DFT results

| formula | space group | system | theory | remark | result |
|---|---|---|---|---|---|
| La$_2$BaO$_4$ | Fd$\bar{3}$m | La-on-Ba antisite, in the growth limit that most favours this defect | r²SCAN with HSE06 band edges | further charges may be stable | defect formation energy of the +1 charge state for E$_F$ at the valence band edge -3.54 eV |
| BN | F$\bar{4}$3m | Al hopping between interstitial positions, zinc-blende, triply positive | DFT-HSE06 | - | 3D migration barrier 2.66 eV |
| Sn$_2$Se$_3$S | R$\bar{3}$m | - | r²SCAN+rVV10 | - | exfoliation energy 15.5 meV/Å^2; layer exfoliation energy (ΔE$_{exf}$) 64 meV/atom; exfoliation energy for a more favorable stacking order 16.7 meV/Å^2 |
| TaAu$_3$Te$_4$ | P$\bar{4}$3m | (100) face, outermost layer a half-occupied layer of Au, subsurface 2 Te, from the bulk band edges | r²SCAN+rVV10 | - | CBM depth below vacuum 3.16 eV |